Calculated properties

r2SCAN run on MgO (Fm-3m), B on Mg's site next to B on Mg's site, charge 0 (remark: such values missed their lab check, which had only other elements; the frozen core may make Mg's shifts 10 to 20% too large) finished: initial-state Mg 2p core-level binding-energy shift relative to the perfect crystal, averaged over 2 atoms 2.7 Å from the defect center = -0.15 eV, initial-state Mg 2p core-level binding-energy shift relative to the perfect crystal, averaged over 2 atoms 3.3 Å from the defect center = -0.17 eV